Calculated properties

| formula | system | theory | remark | optical permittivity along a | optical permittivity along b | optical permittivity along c |
|---|---|---|---|---|---|---|
| rock-salt MgO with 2 Be for Mg in 16 formula units | one quasi-random cell, (001) film clamped to the lattice of NbN, space group P1, pseudocubic axes a ≤ b | LDA | the same calculation in PBEsol on the r2SCAN+rVV10 structure missed its lab check | 3.22 | 3.22 | 3.10 |
| anatase TiO2:Mg,Sb (1 Mg and 2 Sb at Ti sites, 8-formula-unit cell) | lowest arrangement found, stress-free, space group P2, the ideal anatase cell's axes a ≤ b | PBEsol | the same calculation in PBEsol on the r2SCAN+rVV10 structure missed its lab check | 5.37 | 5.37 | 5.17 |
| rutile-based superlattice of TiO2 and HfO2 layered parallel to the (110) plane | 2 and 2 cation planes in turn, stress-free, space group P-1, the ideal rutile cell's axes a ≤ b | LDA | the same calculation in PBEsol on the r2SCAN+rVV10 structure missed its lab check | 5.44 | 5.40 | 6.36 |
| LaAlO3 with the perovskite structure | (111) film at +2% biaxial strain, space group R-3c, pseudocubic axes a ≤ b ≤ c | PBEsol | the same calculation in PBEsol on the r2SCAN+rVV10 structure missed its lab check | 4.75 | 4.75 | 4.76 |
| Ba-alloyed SrZrO3 perovskite with 6 Ba on the Sr sublattice per 8 formula units | one quasi-random cell, stress-free, space group P21/m, pseudocubic axes a ≤ b ≤ c | PBEsol | the same calculation in PBEsol on the r2SCAN+rVV10 structure missed its lab check | 4.86 | 4.86 | 4.93 |
| rutile TiO2 with 1 Nd for Ti and 1 Ta for Ti in 8 formula units | lowest arrangement found, stress-free, space group P1, the ideal rutile cell's axes a ≤ b | r²SCAN+rVV10 | not checked against measurements; functionals give different forms of the rutile cell; from finite fields, so perhaps 2-3% low | 5.35 | 5.31 | 6.27 |
| BaSnO3 with the perovskite structure | (111) film at +2% biaxial strain, space group R-3c, pseudocubic axes a ≤ b ≤ c | PBEsol | the same calculation in PBEsol on the r2SCAN+rVV10 structure missed its lab check; functionals give different space groups; the gap is narrow, which makes responses unsure | 5.28 | 5.28 | 5.34 |
| rutile TiO2 with 1 Al for Ti and 1 Ta for Ti in 8 formula units | lowest arrangement found, (001) film at +2% biaxial strain, space group Cm, the ideal rutile cell's axes a ≤ b | PBEsol on r²SCAN+rVV10 geometries | this method missed its lab check | 6.18 | 6.18 | 7.43 |
| rutile TiO2 with 1 Al for Ti and 1 F for O in 8 formula units | lowest arrangement found, (110) film clamped to the lattice of IrO2, space group Cm, the ideal rutile cell's axes a ≤ b | LDA | the same calculation in PBEsol on the r2SCAN+rVV10 structure missed its lab check | 6.54 | 6.54 | 6.79 |
| (001)-stacked superlattice of MgO and CaO, both in the sodium chloride structure | 1 and 1 cation planes in turn, stress-free, space group P4/mmm, pseudocubic axes a ≤ b | PBEsol | the same calculation in PBEsol on the r2SCAN+rVV10 structure missed its lab check | 3.72 | 3.72 | 3.68 |
| rutile TiO2 supercell (16 formula units) with 1 Ba substituting for Ti and 2 F for O | lowest arrangement found, stress-free, space group P1, the ideal rutile cell's axes a ≤ b | LDA | the same calculation in PBEsol on the r2SCAN+rVV10 structure missed its lab check; the rutile cell is partly reconstructed; the rutile cell can't hold a distortion that may lower it | 6.60 | 6.57 | 7.61 |
| rutile TiO2 with 1 La for Ti and 1 interstitial Li in 8 formula units | lowest arrangement found, stress-free, space group P1, the ideal rutile cell's axes a ≤ b | LDA | the same calculation in PBEsol on the r2SCAN+rVV10 structure missed its lab check; the rutile cell is partly reconstructed | 5.35 | 5.46 | 6.53 |